Sc$_{4}$C$_{2}$As in R$\bar{3}$m, No. 166
functional: DFT-r2SCAN
shear modulus: 41 GPa
Young's modulus: 106 GPa

hexacelsian (barium aluminosilicate) in P$\bar{3}$, No. 147
functional: DFT-r2SCAN
shear modulus: 38 GPa
Young's modulus: 100 GPa
observed: BaAl2Si2O8 (celsian, C2/c): Young's modulus = 100 GPa (ceramic, 298 K, flexural modulus, flexure)

NiAsSe in P213
functional: DFT-r2SCAN
shear modulus: 62 GPa
Young's modulus: 157 GPa

ScTi3N4 in R-3m
functional: DFT-r2SCAN
shear modulus: 197 GPa
Young's modulus: 476 GPa

ordered Hf$_{0.75}$Zr$_{0.25}$C in Pm$\bar{3}$m, No. 221
functional: DFT-PBEsol
shear modulus: 186 GPa
Young's modulus: 445 GPa

NiGa2Se4 in P-3m1
functional: DFT-r2SCAN
shear modulus: 18 GPa
Young's modulus: 44 GPa

KGe$_{2}$N$_{3}$ in Cmc2$_{1}$, No. 36
functional: DFT-r2SCAN
shear modulus: 88 GPa
Young's modulus: 223 GPa

LaIr2 in Fd-3m
functional: DFT-r2SCAN
shear modulus: 68 GPa
Young's modulus: 182 GPa

C$_{2}$HN$_{7}$O$_{6}$ in P2$_{1}$/c, No. 14
functional: r2SCAN+rVV10
shear modulus: 9 GPa
Young's modulus: 22 GPa

PdGeSb in Pbca, No. 61
functional: r2SCAN+rVV10
shear modulus: 55 GPa
Young's modulus: 140 GPa

ordered Cd$_{0.2}$Zn$_{0.8}$O in I$\bar{4}$m2, No. 119
functional: DFT-r2SCAN
shear modulus: 33 GPa
Young's modulus: 91 GPa

calcite-type gallium borate in R$\bar{3}$c, No. 167
functional: DFT-r2SCAN
shear modulus: 117 GPa
Young's modulus: 297 GPa

Ca4AlZr4Ge7O28 in P1
functional: DFT-r2SCAN
shear modulus: 47 GPa
Young's modulus: 126 GPa

La$_{5}$O$_{2}$NS$_{4}$ in C2/m, No. 12
functional: DFT-r2SCAN
shear modulus: 40 GPa
Young's modulus: 103 GPa

NiMo$_{2}$Sb in C2/m, No. 12
functional: DFT-r2SCAN
shear modulus: 56 GPa
Young's modulus: 153 GPa

BaLaTe4 in C2/m
functional: DFT-r2SCAN
shear modulus: 17 GPa
Young's modulus: 44 GPa

Nb$_{2}$TiC$_{2}$ in C2/c, No. 15
functional: DFT-r2SCAN
shear modulus: 100 GPa
Young's modulus: 258 GPa

ZrCu4Ag in F-43m
functional: r2SCAN+rVV10
shear modulus: 73 GPa
Young's modulus: 189 GPa

BaNa$_{4}$Ge$_{2}$Si$_{10}$B$_{2}$O$_{30}$ in P$\bar{1}$, No. 2
functional: DFT-r2SCAN
shear modulus: 58 GPa
Young's modulus: 144 GPa

Mg24Zn4Ni3GeO32 in I4/mmm
functional: r2SCAN+U
shear modulus: 117 GPa
Young's modulus: 285 GPa

LiLa2Se3 in P-3m1
functional: r2SCAN+rVV10
shear modulus: 24 GPa
Young's modulus: 63 GPa

Ti$_{4}$C$_{3}$ in C2/m, No. 12
functional: DFT-PBEsol
shear modulus: 135 GPa
Young's modulus: 333 GPa

NiThSi in I4$_{1}$md, No. 109
functional: DFT-r2SCAN
shear modulus: 42 GPa
Young's modulus: 114 GPa

Hf$_{6}$InN$_{3}$ in P2$_{1}$/m, No. 11
functional: DFT-r2SCAN
shear modulus: 83 GPa
Young's modulus: 213 GPa

GaAl3O6 in R-3
functional: DFT-r2SCAN
shear modulus: 145 GPa
Young's modulus: 366 GPa

chalcopyrite copper gallium diselenide
functional: DFT-r2SCAN
shear modulus: 32 GPa
Young's modulus: 84 GPa

Ga$_{3}$Fe$_{13}$ in Amm2, No. 38
functional: DFT-r2SCAN
shear modulus: 64 GPa
Young's modulus: 168 GPa

Na$_{3}$BN$_{2}$ in P2$_{1}$/c, No. 14
functional: DFT-r2SCAN
shear modulus: 25 GPa
Young's modulus: 66 GPa

WHo$_{2}$O$_{6}$ in P2/c, No. 13
functional: DFT-r2SCAN
shear modulus: 84 GPa
Young's modulus: 218 GPa

Pt$_{15}$OsB$_{16}$ in Cm, No. 8
functional: DFT-r2SCAN
shear modulus: 52 GPa
Young's modulus: 144 GPa

InY$_{2}$Se in Cmcm, No. 63
functional: r2SCAN+rVV10
shear modulus: 39 GPa
Young's modulus: 100 GPa

Ti$_{15}$SiN$_{16}$ in Im$\bar{3}$m, No. 229
functional: DFT-r2SCAN
shear modulus: 202 GPa
Young's modulus: 494 GPa